Compound & Space group & Functional & E_form [eV per atom] \\
\hline
YMg15 & P3m1 & r²SCAN & 0.00 \\
Mn-Ni-Zn-Bi compound Mn16Ni3ZnBi8 & P422 & r²SCAN & -0.07 \\
Ti12O25 & C2/m & r²SCAN & -3.20 \\
AlZn4AsS4 & I-4 & r²SCAN & -0.88 \\
NaNbSb (sodium niobium antimonide) & P4/nmm & r2SCAN+rVV10 & -0.34 \\
Sc15HfO24 (scandium hafnium oxide) & R-3 & r²SCAN & -3.81 \\
Co-Ni-Zn-Ga compound Co3Ni4ZnGa4 & P-3m1 & r²SCAN & -0.25 \\
K2Ag8MnAl5F28 & P2 & r2SCAN+rVV10 & -2.76 \\